Computed values

Task: estimate the HSE06 ΔSCF result for a Ga atom (bonded to 3 N at 1.98 to 2.10 Å and 1 Ga at 2.67 Å; 1.8 Å from the defect's centre; 1.7 Å into the Al0.25Ga0.75N from the interface at the Ga face (0001) of GaN) at an N vacancy (charge -1; 1.0 Å into the Al0.25Ga0.75N from the interface at the Ga face (0001) of GaN) in a stack of commensurately strained Al0.25Ga0.75N on (0001) GaN (remark: atoms' shifts narrowly missed their lab check; one small model of the interface; the alloy is an ordered stand-in; includes this model's interface dipole).
Answer: ΔEB(Ga 2p) with respect to the mean EB inside the GaN without the defect -0.74 eV